Calculated properties

Task: estimate the r2SCAN+rVV10 result for a surface Ta atom (bonded to 10 Ta, and to W and 2 Cl of the adsorbate; level with the adsorbate-free surface's top heavy atom) beside the adsorbed product of the step WCl4* → WCl3* + Cl* (earlier: WCl5 dissociates at its bond to Cl) on pristine Ta(110) (adsorbed at a surface density of 0.81 × 10¹⁴ per cm²) (remark: the product may have lower forms).
Answer: length of the shortest tantalum–tantalum bond 2.76 angstrom, maximum bond distance r$_{max}$(Ta–Ta) 3.48 angstrom, interatomic distance of the Ta-W bond (substrate to adsorbate) 2.57 angstrom, distance from Ta to the nearest Cl atom of the adsorbate 2.72 angstrom and max. Ta-Cl bond length (substrate-adsorbate) 2.83 angstrom